Computed values

crystal; symmetry; case; functional; remark; result
CdSnO₂; Cm, monoclinic; -; rev-vdW-DF2; -; average volume per atom 16 Å3/atom
BiSc₃O₆; R3, rhombohedral; -; DFT (PBEsol); -; ε(0) 28
Al₂LaYO₆; P2₁/c, monoclinic; -; r2SCAN meta-GGA; -; average volume per atom 13 Å3/atom
molybdenum(IV) telluride; -; free-standing 2D crystal, +3.6% equibiaxial in-plane strain; DFT (PBEsol); -; E_vac − E_CBM 4.2 eV
InGaPAs; Pmm2; -; GW (G₀W₀@PBE); -; theoretical direct gap E_g,dir 0.974 eV
PtHfS₄; P2/m, monoclinic; [001] axis strained uniaxially by -3%; DFT-LDA; -; "reciprocal of the direction-averaged inverse hole effective mass 0.496 m₀; energy difference ΔE with respect to the unstrained lattice 5.531 meV/atom; uniaxial stress (+ tensile, − compressive) -2.992 GPa"
Nb₃TaAsP₃; Pmm2, orthorhombic; -; DFT (PBEsol); -; average volume per atom 16 Å3/atom
ZrTaAl4; Imma; -; DFT (PBE); -; D(E) averaged from about 0.4 eV below to about 0.4 eV above E_F 0.434 states/eV per atom
Hg₃Mg₂Te₅; Imm2, orthorhombic; -; MACE-MPA-0 (machine-learned potential); -; wavenumber of the lowest-lying optical phonon at the Brillouin zone centre (negative if imaginary) 24.15 cm-1
B2 CdAu; Pm3̄m, cubic; -; r2SCAN meta-GGA; without LO-TO splitting; maximum zone-center phonon frequency (no LO-TO splitting) 113 cm-1
Al₄P₂AsSb; Pmm2, orthorhombic; -; revTPSS; -; theoretical direct gap E_g,dir 0.699 eV
Ni₂CoMn; Pmmm, orthorhombic; [100] axis strained uniaxially by -1.2%; DFT (PBEsol); -; net spin moment 0.0 μB per atom